First-principles data

initially bare Ir(100), after adsorbing 3.4 Cl per nm², removal of one surface atom as Ir(g), 1.18 nm² cell; r2SCAN+rVV10 (remark: not checked against measurements; an upper bound); removal energy (at the easiest site found, with any ligands taken from the surface): 7.64 eV